First-principles data

When CoSi2Y [Cmcm, no. 63] is calculated with RPBE (remark: not checked against measurements), the resistivity–mean free path product for transport along a, constant-λ approximation is 11.4 ×10⁻¹⁶ Ω m², the b-axis ρ₀λ figure of merit in the constant-mean-free-path approximation is 32.1 ×10⁻¹⁶ Ω m², the c-axis ρ₀λ figure of merit in the constant-mean-free-path approximation is 8.62 ×10⁻¹⁶ Ω m² and the direction-averaged ρ₀λ product (constant mean free path approximation) is 12.8 ×10⁻¹⁶ Ω m².
We ran GGA-PBEsol on YMg2Cu9 [P63/mmc] (r2SCAN structure) and found that its resistivity–mean free path product for transport along a, constant-λ approximation is 19.8 ×10⁻¹⁶ Ω m², its c-axis ρ₀λ figure of merit in the constant-mean-free-path approximation is 7.97 ×10⁻¹⁶ Ω m² and its resistivity scaling figure of merit ρλ (constant-λ approximation, from orientation-averaged σ) is 13.3 ×10⁻¹⁶ Ω m².